{"compound": "lithium indium disulfide (LiInS2)", "space_group": "No. 115", "method": "GGA-PBEsol", "hole effective mass (harmonic mean over directions) [m_0]": 0.563, "Hill shear modulus [GPa]": 16.97, "VRH Young's modulus [GPa]": 44.91, "C11 [GPa]": 85.49, "C12 [GPa]": 18.98}
{"compound": "CdK2S3SiTe", "space_group": "No. 8", "method": "rev-vdW-DF2", "remark": "doubtful", "hole effective mass (harmonic mean over directions) [m_0]": 1.064}
{"compound": "Sr6Te5Se", "space_group": "C2/m", "method": "optB88-vdW", "hole effective mass (harmonic mean over directions) [m_0]": 0.316}
{"compound": "cadmium metaphosphate (CdP2O6)", "space_group": "No. 162", "method": "SCAN+rVV10", "remark": "doubtful", "hole effective mass (harmonic mean over directions) [m_0]": 1.229}
{"compound": "Ca2O6PbZr", "space_group": "No. 146", "method": "r²SCAN", "remark": "doubtful", "hole effective mass (harmonic mean over directions) [m_0]": 2.376}
{"compound": "Ge4SeS3", "space_group": "Pm", "method": "r2SCAN-L", "remark": "doubtful", "hole effective mass (harmonic mean over directions) [m_0]": 1.394}
{"compound": "BNbO4", "space_group": "No. 82", "method": "LDA+U", "remark": "doubtful", "hole effective mass (harmonic mean over directions) [m_0]": 1.954}
{"compound": "Tl2Li3I5", "space_group": "C2/m", "method": "TASK", "hole effective mass (harmonic mean over directions) [m_0]": 0.763}